First-principles data

an isolated slab with 12 metal-atom layers built from bulk ferroelectric Pca21 ZrO2 in the (011) orientation (1 O²⁻ relocated to the positive face from the negative face for every 76 Å², 1 by 2 surface cell, polar direction parallel to c) was studied in r2SCAN+rVV10 (remark: not checked against measurements), where its avg. bond length (cation layer no. 7 from the +P surface) equals 2.149 Å, its avg. bond length (cation layer no. 8 from the +P surface) equals 2.148 Å, its avg. bond length (cation layer no. 9 from the +P surface) equals 2.147 Å, its avg. bond length (cation layer no. 10 from the +P surface) equals 2.144 Å, its avg. bond length (cation layer no. 11 from the +P surface) equals 2.141 Å and its avg. bond length (cation layer no. 12 from the +P surface) equals 2.073 Å.